{"compound": "amorphous GaZnO_x (Ga/Zn = 1/2)", "system": "Ga atom (neighbours O at 1.82, 1.83, 1.87 and 1.87 Å; nearest metal Zn at 2.95 Å; 4.27 Å from the defect) at an O vacancy (charge +1; the missing O was bonded to 1 Ga and 3 Zn; nearest metals Ga at 1.7 Å, Zn at 1.8 Å, Zn at 2.6 Å, Zn at 2.6 Å and Zn at 3.5 Å)", "method": "LAK on r²SCAN geometries", "remark": "a learned potential made the glass; this form is never the stable one in HSE06", "s-orbital spin population in the atom's PAW sphere [electrons]": 0.002, "atomic p spin population (PAW sphere) [electrons]": 0.003, "d component of the site-projected spin magnetisation (PAW sphere) [electrons]": 0.001}
{"compound": "Cu2O(100) slab with 5.6 bridge-bonded OH per nm² (native Cu oxide model)", "system": "bis(cyclopentadienyl)dihydridomolybdenum adsorbed, 1.43 nm² supercell", "method": "r²SCAN+rVV10", "shortest distance from the molecule's Mo to the surface's H [Å]": 2.78, "maximum Mo-C bond elongation upon adsorption [%]": 5, "Bader charge of the adsorbate [e]": 0.04}
{"compound": "amorphous Si3N4 bearing 4.3 NH2 groups and 4.3 NH groups per square nanometer", "system": "C atom (in C2F3O2; bonded to 3 F and C) of reacted CF3COOH (split into C2F3O2 (on Si) and H (on N)), areal coverage of 0.86 per square nanometer", "method": "r²SCAN ΔSCF on r²SCAN+rVV10 geometries", "remark": "not checked against measurements; one small patch, and a learned potential made the glass; the surface is metastable, as it has a lower form; other products may be lower; less sure, as electrons probably drifted into a level that the hole pulls down", "C 1s core-level shift (CLS) from the line of C with bonds to 3 F and to C in gas-phase CF3COOH [eV]": -1.95, "C 1s BE shift due to final-state effects (ref. C bound to 3 F and C in CF3COOH vapour) [eV]": -1.09}
{"compound": "SrCu2Si2", "space_group": "I4/mmm", "system": "single-crystalline, (001) top surface, I ∥ [100], specularity parameter p = 0 at all surfaces", "method": "r²SCAN + a Boltzmann size-effect model", "remark": "not checked against measurements; its bulk resistivity comes from a calculation that missed its lab check", "ρ_film (5 nm, 295 K) [μΩ-cm]": 23.9, "ρ_film (10 nm, 295 K) [μΩ-cm]": 18.2, "ρ_film (20 nm, 295 K) [μΩ-cm]": 14.9}
{"compound": "F on O's site in amorphous InGaZnO4", "system": "at an O site originally bonded to In at 2.06 Å, Zn at 2.16 Å, In at 2.21 Å, In at 2.24 Å", "method": "HISS", "remark": "a learned potential made the glass; not checked against measurements; one site in one model", "reaction energy Er for occupying the vacant O site from ½F2 (charge state going from 0 to +1, electron chemical potential at the CBM, negative if downhill) [eV]": -4.12, "reaction energy Er for occupying the vacant O site from ½F2 (charge state going from +2 to +1, electron chemical potential at the CBM, negative if downhill) [eV]": -5.88}
{"compound": "aqueous conversion of [Cu(NO3)2(H2O)4] (octahedral, doublet, ligand bound by 2 O) to [Cu(NO3)2(H2O)3] (square pyramidal, doublet, ligand bound by 2 O)", "system": "balanced by liquid water; ligand, in any protonation state: nitrate", "method": "ωB97M-V/SMD//B3LYP-D4 with 12 explicit outer waters and a learned potential's vibrations", "remark": "not checked against measurements; unsure by about 10 kJ/mol", "standard Gibbs free energy change at 25 °C [kJ/mol]": 5.0}
{"compound": "amorphous In-Ga oxide (In:Ga = 3:1)", "system": "In atom (bonded to 6 O; to 5 O without the defect; 3.38 Å from the defect) at an O vacancy holding one H (charge +1; as H on metal; the missing O was bonded to 3 In and 1 Ga; nearest metals Ga at 1.7 Å, In at 2.2 Å, In at 2.5 Å, Ga at 3.3 Å and In at 3.4 Å)", "method": "HSE06 on r²SCAN geometries", "remark": "such values missed their lab check, which had only other elements; a learned potential made the glass", "¹¹⁵In quadrupole coupling C_Q (eQV_zz/h) [MHz]": -257}
{"compound": "β-Ga2O3(010) slab in vacuum (10 cation layers, bulk space group C2/m)", "system": "indexed with a = 12.2 Å, b = 3.0 Å, c = 5.8 Å, coverage of 4 H2O per 69 Å² on each surface", "method": "LDA on r²SCAN+rVV10 geometries", "remark": "the same calculation in r2SCAN+rVV10 missed its lab check", "surface energy γ (mean of both faces, relative to the crystal and free H2O at 0 K) [J/m²]": -0.2, "adsorption energy per H2O relative to the bare film (negative if favorable) [eV]": -1.958}